First-principles data

4H-SiC (P63mc), Al on C's site, 4H polytype, hexagonal (h) C site, charge -1 by GGA-PBEsol (remark: from a small supercell, whose images affect the defect strongly) → on-site force constant of Al (softest direction) 21.9 eV/Å², on-site force constant of Al (intermediate direction) 22.7 eV/Å², on-site force constant of Al (stiffest direction) 22.7 eV/Å²